Computed values

reactant complex of the gas-phase abstraction Ru(cod)(CO)3 + CH3 → Ru(cyclo[CH2CH2CHCHCH2CHCHCH])(CO)3 + CH4, doublet; cod: 1,5-cyclooctadiene
functional: ωB97X-D3(BJ)
ΔS with respect to the free reactants at 298 K and 1 bar: -103.1 J/(mol K)
sum of Hirshfeld charges on the atoms of the first reactant: 0.00 e
excess of spin-up over spin-down electrons on the first reactant's atoms: 0.02

reactant complex of the gas-phase reaction MoH2Cp2 + Si(NH2)(OSiH3)3 → MoH(NH2)Cp2 + SiH(OSiH3)3, singlet; second reactant: a molecular model of an amino group on oxide; surface modeled: silicon oxynitride
functional: ωB97X-D3(BJ)
ΔS with respect to the free reactants at 298 K and 1 bar: -190.7 J/(mol K)
sum of Hirshfeld charges on the atoms of the first reactant: 0.09 e

reactant adduct in the vapor-phase protolysis step In(CH3O)2(CH3) + CH3OH → In(CH3O)3 + CH4, spin multiplicity 1
functional: ωB97X-D3(BJ)
ΔS with respect to the free reactants at 298 K and 1 bar: -155.5 J/(mol K)
sum of Hirshfeld charges on the atoms of the first reactant: -0.14 e

reactant adduct Ta(N(CH3)2)5···CH3 of the gas-phase abstraction leading to Ta(CH3NCH2)(N(CH3)2)4 + CH4, total electron spin 1/2
functional: ωB97X-D3(BJ)
ΔS with respect to the free reactants at 298 K and 1 bar: -134.6 J/(mol K)
tantalum–carbon interatomic distance for the additional bond joining the reactants: 3.11 Å
Mayer bond order (MBO) of the additional Ta–C bond linking the reactants: 0.31
sum of Hirshfeld charges on the atoms of the first reactant: -0.06 e
excess of spin-up over spin-down electrons on the first reactant's atoms: 0.14

prereaction complex for the insertion InCl3(g) + GeH2(g) → In(GeH2Cl)Cl2(g), spin multiplicity 1
functional: ωB97X-D3(BJ)
ΔS with respect to the free reactants at 298 K and 1 bar: -141.9 J/(mol K)
indium–hydrogen interatomic distance for the additional bond joining the reactants: 1.89 Å
Mayer bond order (MBO) of the additional In–H bond linking the reactants: 0.43
sum of Hirshfeld charges on the atoms of the first reactant: -0.07 e

product adduct in the gas-phase ligand-exchange reaction of InHF2 with BH3 to give InH2F and BH2F, spin multiplicity 1
functional: ωB97X-D3(BJ)
ΔS with respect to the free reactants at 298 K and 1 bar: -155.3 J/(mol K)
fluorine–boron interatomic distance for the additional bond joining the reactants: 1.51 Å
Mayer bond order (MBO) of the additional F–B bond linking the reactants: 0.69
sum of Hirshfeld charges on the atoms of the first reactant: 0.19 e

intermediate of the gas-phase protolysis Pt(MeCp)(CH3)2Cl + HCl → Pt(MeCp)(CH3)Cl2 + CH4, spin singlet, having only the reactant's Pt-C and the product's H-C among the reacting bonds
functional: ωB97X-D3(BJ)
ΔS with respect to the free reactants at 298 K and 1 bar: -141.7 J/(mol K)
platinum–hydrogen interatomic distance for the additional bond joining the reactants: 1.92 Å
Mayer bond order (MBO) of the additional Pt–H bond linking the reactants: 0.20
sum of Hirshfeld charges on the atoms of the first reactant: 0.58 e

reactant adduct Zr(N(CH3)2)4···CH3 of the gas-phase abstraction leading to Zr(CH3NCH2)(N(CH3)2)3 + CH4, total electron spin 1/2
functional: ωB97X-D3(BJ)
ΔS with respect to the free reactants at 298 K and 1 bar: -107.0 J/(mol K)
sum of Hirshfeld charges on the atoms of the first reactant: -0.02 e
excess of spin-up over spin-down electrons on the first reactant's atoms: 0.05